DFT results

formula	symmetry	system	theory	result
cubic Mn2Pd	Fd-3m, no. 227	-	r2SCAN	volume per atom 14.7 A^3/atom
monoclinic Al2TiO5	C2/c, no. 15	no spin	r2SCAN	volume per atom 9.2 A^3/atom
triclinic BaAu2NbS4	P1, no. 1	-	r2SCAN	volume per atom 24.2 A^3/atom
hexagonal ZrTaV2Se6	P63, no. 173	-	r2SCAN+rVV10	volume per atom 20.8 A^3/atom
orthorhombic Y3FeO6	Cmc21, no. 36	-	r2SCAN+U	volume per atom 13.3 A^3/atom
tetragonal La10CoPdBi10	P-4, no. 81	double counting: fixed, bands: r2scan, kelvin: 600	r2SCAN+DMFT at 600 K with a fixed double counting	magnetic-ion contribution to the states at the poorer edge of the DMFT gap (0 if there is no gap or a wide band sets it) 0.00 %
orthorhombic AlSbO4	Cmmm, no. 65	-	diffusion Monte Carlo on cohesion (with LDA's fixed nodes)	diffusion Monte Carlo cohesive energy 5.25 eV atom⁻¹
trigonal Bi4As2S3	P3m1, no. 156	-	r2SCAN+rVV10	net magnetization 0.00 μ_B/atom